First-principles data

Calculations on Cu2ZnSnSe2S2 in Fmm2 (1 + 1 superlattice) with r²SCAN yield a density of 5.173 g/cm³, a mean distance to the nearest neighbour of 2.352 Å, a lattice constant a of 7.795 Å, a lattice constant b of 7.878 Å, a lattice constant c of 11.15 Å and a mean distance from S to its 4 nearest neighbours of 2.350 Å.
With r²SCAN, we obtain for TiCu2Ga in P63/mmc a density of 7.373 g/cm³, a mean distance to the nearest neighbour of 2.484 Å, a lattice constant a of 4.079 Å, a lattice constant c of 7.649 Å and a mean distance from the Cu site to its 11 nearest neighbours of 2.597 Å.
With r²SCAN, we obtain for HfNi6Al in P4/mmm, No. 123 a density of 9.848 g/cm³, a mean distance to the nearest neighbour of 2.498 Å, a lattice constant a of 3.648 Å, a lattice constant c of 7.065 Å and a mean distance from the Al site to its 12 nearest neighbours of 2.507 Å.
Calculations on TiCuAl6 in Cmmm, No. 65 with r²SCAN yield a density of 3.655 g/cm³, a mean distance to the nearest neighbour of 2.758 Å, a lattice constant a of 5.547 Å, a lattice constant b of 16.22 Å, a lattice constant c of 2.761 Å and a mean distance from the Ti site to its 12 nearest neighbours of 2.761 Å.
With r²SCAN, we obtain for CrMoNi10 in I4/mmm, No. 139 (remark: doubtful) a density of 9.213 g/cm³, a mean distance to the nearest neighbour of 2.462 Å, a lattice constant a of 3.523 Å, a lattice constant c of 21.34 Å, a mean distance from Cr to its 12 nearest neighbours of 2.559 Å and a mean distance from Mo to its 12 nearest neighbours of 2.559 Å.
Calculations on KMgAgTe2 in I-4m2, No. 119 with r²SCAN yield a density of 4.556 g/cm³, a mean distance to the nearest neighbour of 3.044 Å, a lattice constant a of 4.497 Å, a lattice constant c of 15.37 Å and a mean distance from the K site to its 8 nearest neighbours of 3.802 Å.
Calculations on Sr4SSe3 in Pmmm with r²SCAN yield a density of 4.279 g/cm³, a mean distance to the nearest neighbour of 3.088 Å, a lattice constant a of 4.394 Å, a lattice constant b of 6.221 Å, a lattice constant c of 8.795 Å and a mean distance from the Sr site to its 6 nearest neighbours of 3.109 Å.
Calculations on Lu3ScTe3O4 in Amm2, No. 38 with r²SCAN yield a density of 8.066 g/cm³, a mean distance to the nearest neighbour of 2.371 Å, a lattice constant a of 8.747 Å, a lattice constant b of 3.813 Å, a lattice constant c of 12.55 Å and a mean distance from the Te site to its first shell of neighbours of 3.346 Å.
Calculations on BaAuCuZn in R3m, No. 160 with r²SCAN yield a density of 7.992 g/cm³, a mean distance to the nearest neighbour of 2.748 Å, a lattice constant a of 4.451 Å, a lattice constant c of 16.83 Å and a mean distance from the Au site to its 6 nearest neighbours of 2.667 Å.
With r²SCAN, we obtain for Ge3O4 in Pbam a density of 5.170 g/cm³, a mean distance to the nearest neighbour of 1.924 Å, a lattice constant a of 7.385 Å, a lattice constant b of 8.446 Å, a lattice constant c of 2.903 Å and a mean distance from the Ge site to its 6 nearest neighbours of 2.252 Å.
With r²SCAN, we obtain for Li2InAsS4 in I-42m a density of 3.148 g/cm³, a mean distance to the nearest neighbour of 2.381 Å, a lattice constant a of 6.603 Å, a lattice constant c of 8.028 Å and a mean distance from the In site to its 8 nearest neighbours of 3.221 Å.
Calculations on ScTi in P-3m1, No. 164 (periodic 4/4 multilayer) with PBEsol yield a density of 3.880 g/cm³, a mean distance to the nearest neighbour of 2.918 Å, a lattice constant a of 3.075 Å, a lattice constant c of 19.40 Å, a mean distance from Ti to its 12 nearest neighbours of 2.966 Å and a mean distance from Sc to its 12 nearest neighbours of 3.118 Å.